Simulation summary

Compound & Symmetry & Method & Remark & ΔHf [eV atom⁻¹] \\
\hline
Ti₂Cd₂TlCs₃O₈ & P4̄, tetragonal & PBEsol & - & -1.99 \\
RuLaBa₂S₃O₃ & Fmm2, orthorhombic & HSE06 & doubtful: it includes the strain energy of another functional's geometry & -1.89 \\